Calculated properties

Q: What does PBE0-D3(BJ)/SMD//B3LYP-D4 with no outer waters give for the aqueous conversion of [Mn(C6H6O7)(H2O)3] (octahedral, sextet, ligand bound by 1 alcohol OH and 2 carboxyl O, protonated at carboxyl O and coordinated alcohol O) to [Mn(C6H6O7)(H2O)5] (octahedral, sextet, ligand bound by 1 carboxyl O, protonated at alcohol O and carboxyl O) (balanced by liquid water; ligand, in any protonation state: citrate) (remark: not checked against measurements)?
A: The standard Gibbs energy change at 25 °C is 13.0 kJ/mol.

Q: What does LC-ωPBE-D3(BJ)/SMD//B3LYP-D4 with no outer waters give for the aqueous conversion of [Fe(NH2OH)2(H2O)4]²⁺ (octahedral, quintet, ligand bound by 1 O on N and 1 amine N, protonated at O on N and amine N) to [Fe(NH2OH)2(H2O)3]²⁺ (trigonal bipyramidal, quintet, ligand bound by 2 O on N, protonated at amine N ×2) (balanced by liquid water; ligand, in any protonation state: hydroxylamine) (remark: not checked against measurements)?
A: The standard Gibbs energy change at 25 °C is 17.3 kJ/mol.

Q: What does ωB97M-V/SMD//B3LYP-D4 with no outer waters give for the aqueous conversion of [Cd(C2O4)(OH)(H2O)2]⁻ (distorted trigonal bipyramidal, singlet, ligand bound by 2 carboxyl O) to [Cd(C2O4)(OH)(H2O)3]⁻ (trigonal bipyramidal, singlet, ligand bound by 1 carboxyl O) (balanced by liquid water; ligand, in any protonation state: oxalate) (remark: not checked against measurements)?
A: The standard Gibbs energy change at 25 °C is 29.9 kJ/mol.

Task: estimate the LC-ωPBE-D3(BJ)/SMD//B3LYP-D4 with no outer waters result for the aqueous conversion of [Fe(C2O4)2(H2O)2]²⁻ (octahedral, quintet, ligand bound by 4 carboxyl O) to [Fe(C2O4)2(H2O)]²⁻ (trigonal bipyramidal, quintet, ligand bound by 4 carboxyl O) (balanced by liquid water; ligand, in any protonation state: oxalate) (remark: not checked against measurements).
Answer: standard Gibbs energy change at 25 °C 1.6 kJ/mol

Task: estimate the r2SCAN-D4/SMD//B3LYP-D4 with no outer waters result for the aqueous conversion of [Cd(H2PO4)2(H2O)4] (octahedral, singlet, ligand bound by 2 phosphoryl O, protonated at phosphoryl O ×4) to [Cd(H2PO4)2(H2O)3] (trigonal bipyramidal, singlet, ligand bound by 2 phosphoryl O, protonated at phosphoryl O ×4) (balanced by liquid water; ligand, in any protonation state: phosphate) (remark: not checked against measurements).
Answer: standard Gibbs energy change at 25 °C 13.4 kJ/mol

Q: What does PBE0-D3(BJ)/SMD//B3LYP-D4 with no outer waters give for the aqueous conversion of [Sr(C10H12N2O8)(H2O)3]²⁻ (tricapped trigonal prismatic, singlet, ligand bound by 2 amine N and 4 carboxyl O) to [Sr(C10H12N2O8)(H2O)]²⁻ (pentagonal bipyramidal, singlet, ligand bound by 2 amine N and 4 carboxyl O) (balanced by liquid water; ligand, in any protonation state: ethylenediaminetetraacetate) (remark: not checked against measurements)?
A: The standard Gibbs energy change at 25 °C is -20.8 kJ/mol.

Task: estimate the ωB97M-V/SMD//B3LYP-D4 with 12 explicit outer waters and a learned potential's vibrations result for the aqueous conversion of [Fe(NH3)3(H2O)3]³⁺ (octahedral, sextet) to [Fe(NH3)3(H2O)3]³⁺ (octahedral, doublet) (remark: not checked against measurements; unsure by about 10 kJ/mol).
Answer: standard Gibbs energy change at 25 °C 13.0 kJ/mol

Task: estimate the ωB97M-V/SMD//B3LYP-D4 with no outer waters result for the aqueous conversion of [Ni(NH3)3(H2O)3]³⁺ (octahedral, doublet) to [Ni(NH3)3(H2O)3]³⁺ (octahedral, quartet) (remark: not checked against measurements).
Answer: standard Gibbs energy change at 25 °C 98.0 kJ/mol

Q: What does LC-ωPBE-D3(BJ)/SMD//B3LYP-D4 with no outer waters give for the aqueous conversion of [In(CH2N5)2(OH)(H2O)3] (distorted octahedral, singlet, ligand bound by 2 ring N) to [In(CH2N5)(CH3N5)(OH)2(H2O)2] (octahedral, singlet, ligand bound by 2 ring N, protonated at ring N) (balanced by liquid water; ligand, in any protonation state: 5-aminotetrazolate) (remark: not checked against measurements)?
A: The standard Gibbs energy change at 25 °C is -6.7 kJ/mol.

Task: estimate the LC-ωPBE-D3(BJ)/SMD//B3LYP-D4 with no outer waters result for the aqueous conversion of [TaO(C2H4NO2)(OH)3]⁻ (distorted octahedral, singlet, ligand bound by 1 O on N and 1 carbonyl O, protonated at amide N) to [Ta(C2H4NO2)(OH)5]⁻ (pentagonal bipyramidal, singlet, ligand bound by 1 O on N and 1 carbonyl O, protonated at amide N) (balanced by liquid water; ligand, in any protonation state: acetohydroxamate) (remark: not checked against measurements).
Answer: standard Gibbs energy change at 25 °C 31.7 kJ/mol

Task: estimate the LC-ωPBE-D3(BJ)/SMD//B3LYP-D4 with no outer waters result for the aqueous conversion of [SbBr(OH)2(H2O)] (seesaw, singlet) to [SbBr(OH)2] (trigonal pyramidal, singlet) (H₂O(l) used to balance the equation) (remark: not checked against measurements).
Answer: standard Gibbs energy change at 25 °C -9.9 kJ/mol

Task: estimate the ωB97M-V/SMD//B3LYP-D4 with 12 explicit outer waters and a learned potential's vibrations result for the aqueous conversion of [VO2(C2H5NO2)2(H2O)]⁺ (trigonal bipyramidal, singlet, ligand bound by 2 carboxyl O, protonated at amine N ×2) to [VO(C2H5NO2)2(OH)2(H2O)]⁺ (octahedral, singlet, ligand bound by 2 carboxyl O, protonated at amine N ×2) (balanced by liquid water; ligand, in any protonation state: glycinate) (remark: not checked against measurements; unsure by about 10 kJ/mol).
Answer: standard Gibbs energy change at 25 °C 8.0 kJ/mol

Task: estimate the ωB97M-V/SMD//B3LYP-D4 with 12 explicit outer waters and a learned potential's vibrations result for the aqueous conversion of [Ca(C3H2O4)(OH)(H2O)5]⁻ (capped octahedral, singlet, ligand bound by 1 carboxyl O) to [Ca(C3H2O4)(OH)(H2O)4]⁻ (octahedral, singlet, ligand bound by 1 carboxyl O) (balanced by liquid water; ligand, in any protonation state: malonate) (remark: not checked against measurements; unsure by about 10 kJ/mol).
Answer: standard Gibbs energy change at 25 °C 2.0 kJ/mol

Task: estimate the ωB97M-V/SMD//B3LYP-D4 with no outer waters result for the aqueous conversion of [WO2(C2H2O3)(OH)2]²⁻ (distorted octahedral, singlet, ligand bound by 1 alcohol O and 1 carboxyl O) to [WO3(C2H2O3)(H2O)]²⁻ (octahedral, singlet, ligand bound by 1 alcohol O and 1 carboxyl O) (balanced by liquid water; ligand, in any protonation state: glycolate) (remark: not checked against measurements).
Answer: standard Gibbs energy change at 25 °C 7.6 kJ/mol

Task: estimate the LC-ωPBE-D3(BJ)/SMD//B3LYP-D4 with no outer waters result for the aqueous conversion of [Ta(C9H6NO)(OH)4] (distorted octahedral, singlet, ligand bound by 1 phenolic O and 1 ring N) to [TaO(C9H6NO)(OH)2] (square pyramidal, singlet, ligand bound by 1 phenolic O and 1 ring N) (balanced by liquid water; ligand, in any protonation state: 8-hydroxyquinolinate) (remark: not checked against measurements).
Answer: standard Gibbs energy change at 25 °C 20.9 kJ/mol

Task: estimate the LC-ωPBE-D3(BJ)/SMD//B3LYP-D4 with no outer waters result for the aqueous conversion of [Ti(HPO4)2(OH)2(H2O)]²⁻ (distorted octahedral, singlet, ligand bound by 3 phosphoryl O, protonated at phosphoryl O ×2) to [Ti(HPO4)2(OH)2]²⁻ (octahedral, singlet, ligand bound by 4 phosphoryl O, protonated at phosphoryl O ×2) (balanced by liquid water; ligand, in any protonation state: phosphate) (remark: not checked against measurements).
Answer: standard Gibbs energy change at 25 °C -12.0 kJ/mol